Simulation summary

## Ba2MgZnGe2 (P-4m2)
r2SCAN results
volumetric mass density: 5.137 g/cm³
nearest-neighbor distance averaged over all atoms: 2.980 Å
average distance d_avg from Mg to the 4 nearest atoms: 2.772 Å
average distance d_avg from Zn to the 4 nearest atoms: 2.772 Å

## AlIn2As3 (No. 44)
r2SCAN results
volumetric mass density: 5.042 g/cm³
nearest-neighbor distance averaged over all atoms: 2.518 Å
unit cell dimension a: 4.212 Å
lattice parameter b: 12.63 Å
unit cell dimension c: 5.960 Å
⟨d⟩ from the As site to its 4 NNs: 2.582 Å

## Au5AgFr2S4 (No. 2)
PBEsol results
volumetric mass density: 7.795 g/cm³
nearest-neighbor distance averaged over all atoms: 2.551 Å
unit cell dimension a: 6.039 Å
lattice parameter b: 8.038 Å
unit cell dimension c: 8.294 Å
average distance d_avg from Ag to the 2 nearest atoms: 2.374 Å

## GaAg2Ba (No. 166)
r2SCAN results
volumetric mass density: 6.609 g/cm³
nearest-neighbor distance averaged over all atoms: 2.875 Å
unit cell dimension a: 4.621 Å
unit cell dimension c: 17.24 Å
⟨d⟩ from the Ag site to its 6 NNs: 2.778 Å

## Hg3BeTe3S (No. 160)
r2SCAN results
volumetric mass density: 7.240 g/cm³
nearest-neighbor distance averaged over all atoms: 2.466 Å
unit cell dimension a: 8.755 Å
unit cell dimension c: 10.63 Å
mean nearest-neighbour (NN) separation for tellurium: 2.517 Å
mean nearest-neighbour (NN) separation for sulfur: 2.067 Å

## Hf2Au2InGa (P-4m2)
HSE06 results
volumetric mass density: 12.21 g/cm³
nearest-neighbor distance averaged over all atoms: 2.734 Å
average distance d_avg from In to the 4 nearest atoms: 2.776 Å
average distance d_avg from Ga to the 4 nearest atoms: 2.712 Å

## CuNi5 (No. 123)
r2SCAN results
volumetric mass density: 9.277 g/cm³
nearest-neighbor distance averaged over all atoms: 2.449 Å
unit cell dimension a: 2.467 Å
unit cell dimension c: 10.50 Å
⟨d⟩ from the Cu site to its 12 NNs: 2.496 Å

## Ba2H2O2ClBr (P3m1)
HSE06 results
volumetric mass density: 3.814 g/cm³
nearest-neighbor distance averaged over all atoms: 1.916 Å
unit cell dimension a: 4.468 Å
unit cell dimension c: 10.68 Å
⟨d⟩ from the Ba site to its 3 NNs: 2.662 Å

## InCu5 (No. 155)
r2SCAN results
volumetric mass density: 9.182 g/cm³
nearest-neighbor distance averaged over all atoms: 2.594 Å
unit cell dimension a: 4.571 Å
unit cell dimension c: 12.97 Å
⟨d⟩ from the Cu site to its 12 NNs: 2.641 Å

## SnZr3Se8 (No. 166)
r2SCAN+D3(BJ) results
volumetric mass density: 5.378 g/cm³
nearest-neighbor distance averaged over all atoms: 2.698 Å
unit cell dimension a: 7.620 Å
unit cell dimension c: 18.87 Å
average distance d_avg from Sn to the 6 nearest atoms: 2.718 Å
average distance d_avg from Zr to the 6 nearest atoms: 2.696 Å

## HfO (No. 189)
r2SCAN results
volumetric mass density: 12.98 g/cm³
nearest-neighbor distance averaged over all atoms: 2.161 Å
unit cell dimension a: 5.209 Å
unit cell dimension c: 3.176 Å
first-shell ⟨d⟩ at the Hf site: 2.216 Å

## VHf2S3Se3 (No. 156)
rVV10 results
volumetric mass density: 6.058 g/cm³
nearest-neighbor distance averaged over all atoms: 2.577 Å
unit cell dimension a: 3.638 Å
unit cell dimension c: 17.72 Å
⟨d⟩ from the V site to its 6 NNs: 2.465 Å

## ZnNiBa2As2 (No. 187)
r2SCAN results
volumetric mass density: 5.968 g/cm³
nearest-neighbor distance averaged over all atoms: 2.732 Å
unit cell dimension a: 4.241 Å
unit cell dimension c: 9.800 Å
⟨d⟩ from the Zn site to its 3 NNs: 2.448 Å

## PdRb2H6 (No. 225), +1.6% uniaxial strain along [110]
r2SCAN results
volumetric mass density: 3.017 g/cm³
nearest-neighbor distance averaged over all atoms: 1.944 Å
shortest Pd–neighbor distance in the first coordination shell: 1.629 Å
longest Pd–neighbour distance in the first coordination sphere: 1.629 Å
mean strain normal to the load axis: -0.456 %

## IrPtGe2 (No. 26)
r2SCAN results
volumetric mass density: 13.87 g/cm³
nearest-neighbor distance averaged over all atoms: 2.467 Å
unit cell dimension a: 3.679 Å
lattice parameter b: 6.227 Å
unit cell dimension c: 5.568 Å
⟨d⟩ from the Pt site to its 6 NNs: 2.597 Å

## HgMgCd4Se5Te (No. 8)
HSE06 results
volumetric mass density: 5.577 g/cm³
nearest-neighbor distance averaged over all atoms: 2.650 Å
unit cell dimension a: 16.18 Å
lattice parameter b: 4.387 Å
unit cell dimension c: 10.42 Å
conventional unit cell angle β: 105.4 °